First-principles data

r²SCAN gives CaB₂S₄ (space group P2₁/c, #14) an energy above the hull (EAH) of 14 meV atom⁻¹, an E_coh of 4.80 eV per atom and a crystallographic density D_x of 2.51 g/cm^3.

r²SCAN gives Sm₂SnS₅ (space group Pbam, #55) a bulk modulus K of 82 GPa.